Simulation summary

single Re atom on freestanding 1T-HfSe2 monolayer with one Se vacancy in the top Se layer by RPBE on r2SCAN+rVV10 geometries (remark: not checked against measurements) => activation energy for passing through the sheet from above, starting from the landing site 1.12 eV, activation energy for passing through the sheet from below, starting from the landing site 1.35 eV
interfacial diffusion of Cl at the Cu(111)/TaN(0001) coincidence interface with Ta-terminated WC-type TaN, 4:3 lattice match, 30° rotation, strains of -0.6% and -0.6% in TaN by PBEsol (remark: the same calculation in r2SCAN missed its lab check; an idealized interface; may depend on the cell's width) => E_segr vs the solute in its ground-state site in bulk Cu (<0 = bound) -0.89 eV
amorphous In-Zn oxide (In:Zn = 1:2), In atom (with a share of the trapped electrons; neighbours O at 2.07, 2.12, 2.21 and 2.25 Å; nearest metal Zn at 2.87 Å; 2.32 Å from the defect) at an O vacancy holding one H (charge -1; as H on metal; the missing O was bonded to 3 In and 1 Zn; nearest metals In at 2.2 Å, In at 2.2 Å, Zn at 2.3 Å, In at 2.3 Å and In at 3.1 Å) by LAK on r2SCAN geometries (remark: such values missed their lab check, which had only other elements; a learned potential made the glass; it may ionize in a larger cell; metals trap two of the electrons, and in HSE06 such forms are almost never as stable as charge +1) => ¹¹⁵In C_Q -198 MHz, electric field gradient asymmetry parameter 0.67
HCOOH(a) → COOH(a) + H(a) on the Ru(0001) surface with a preadsorbed oxygen density of 5.9 atoms/nm², supercell area of 1.02 nm² by RPBE//rev-vdW-DF2 (remark: the barrier may be too high, as the path starts above the reactants' lowest state) => activation energy from the adsorbed reactant 1.15 eV, transition-state energy relative to the separately adsorbed products 0.96 eV, transition-state destabilization relative to the clean surface, both energies referenced to the gas (positive = less stable) 0.53 eV
amorphous indium-gallium oxide (1:2 In:Ga), O atom (bonded to 3 Ga at 1.83 to 1.93 Å), sample 5, generated by quenching, no defect introduced by HSE06 on r2SCAN geometries (remark: such values missed their lab check; a learned potential made the glass) => nuclear quadrupole coupling constant C_Q of ¹⁷O 6.51 MHz
amorphous gallium-zinc oxide (2:1 Ga:Zn), Zn atom (bonded to 4 O; 3.98 Å from the defect) at an O vacancy with one H 3.5 Å away (charge -1; as H on metal; the missing O was bonded to 2 Ga and 1 Zn; the metals nearest to the vacant site are Ga at 1.3 Å, Ga at 1.8 Å, Zn at 2.1 Å, Ga at 3.2 Å and Ga at 3.5 Å) by HSE06 on r2SCAN geometries (remark: such values missed their lab check; a learned potential made the glass; metals trap two of the electrons) => C_Q(⁶⁷Zn) 37.2 MHz
MoO2Cl2/Ge(111):H, with each top-layer Ge bonded to a single H, 0.80 intact molecules per nm² by ωB97M-V//r2SCAN+rVV10 (remark: not checked against measurements) => energy of adsorption, negative when adsorption is favorable -0.36 eV
ZrO2(001) thin-film capacitor (polar Pca21 phase, SrO-terminated SrVO3(001) electrodes, short-circuited), 8 cation layers thick, cubic perovskite SrVO3 electrodes strained to the film, abrupt single-domain model, P relative to cubic fluorite by RPBE on r2SCAN+rVV10 geometries (remark: not checked against measurements; the electrode is strained by up to 6.3%; sensitive to spin) => out-of-plane electric field in the film (negative when opposite to the polarization) 3.5 MV/cm